ordered Hf0.75Zr0.25N [Pm-3m, #221], neutral V_N center (next to 4 Hf and 2 Zr), 32 atoms/cell | LDA | density of states within about 0.4 eV of the Fermi level: 0.325 states/eV per atom
L12 AgAu3 [Pm-3m] | GGA-PBE | density of states within about 0.4 eV of the Fermi level: 0.288 states/eV per atom | Drude plasma energy (mean over directions): 8.026 eV | resistivity times mean free path, ρλ (mean over directions): 9.678 10⁻¹⁶ Ω m² | energy of mixing from Au and Ag in the Fm-3m structure: -46.33 meV/atom
AgCuAl [P3m1, #156], neutral Ag_Cu center, 27 atoms/cell | LDA | density of states within about 0.4 eV of the Fermi level: 0.310 states/eV per atom
FeCo2Ni [P4/mmm, #123] | PW91 | density of states within about 0.4 eV of the Fermi level: 0.963 states/eV per atom | spin polarisation near the Fermi level: -41.03 % | largest spin moment on one atom: 2.626 μB
Ta3CN2 [Amm2, #38], Bi_Ta center (3-fold site), x_Bi = 16.7% | LDA | density of states within about 0.4 eV of the Fermi level: 0.336 states/eV per atom
BaRu2P2 [I4/mmm, #139], neutral V_P center, 25 atoms/cell | GGA-PBEsol | density of states within about 0.4 eV of the Fermi level: 0.551 states/eV per atom
Na3In [Fm-3m, #225] | LDA | density of states within about 0.4 eV of the Fermi level: 0.532 states/eV per atom | energy of mixing from Na and In in the Im-3m structure: -70.75 meV/atom | shear modulus (Hill average): 6.46 GPa | Young's modulus (Hill average): 17.18 GPa | Poisson's ratio (Hill average): 0.329
ordered Ta0.5Nb0.5Si2 [P2, #3], Al_Si center (site 1 of 8), x_Al = 4.17% | GGA-PBE | density of states within about 0.4 eV of the Fermi level: 0.305 states/eV per atom